Calculated properties

| Crystal | Space group | System | Functional | Remark | Log10 of the vacancies per host atom needed to trap half of the Br (100 °C) | Log10 of the vacancies per host atom needed to trap half of the Br (400 °C) | Log10 of the vacancies per host atom needed to trap half of the Br (800 °C) |
|---|---|---|---|---|---|---|---|
| RhSi (rhodium silicide) | Pnma | Br trapped at a vacancy of Rh | RPBE on rescaled r²SCAN geometries | not checked against measurements; the lowest interstitial has a host atom off its site, which may take a high barrier to reach; the small cell strains the interstitial, raising its energy | -45.5 | -25.1 | -15.6 |